Formula, Space group, System, Method, Remark, Result
NbTaPbO₆, Cm, -, rVV10, doubtful: it includes the strain energy of another functional's geometry, E_form -2.59 eV/atom
Ga2AlNP2, I-4m2, -2.4% biaxial strain in the (001) plane, r2SCAN, -, average volume per atom 16.6 Å³/atom
ZnMn4S2Te3, R3m, on the lattice of ZnCd4S2Te3, r2SCAN, -, net magnetic moment μ 2.00 Bohr magnetons per atom
In₃Zn₃AsP₂Te₃, Cm, -, HISS, -, electron band mass 0.10 m_0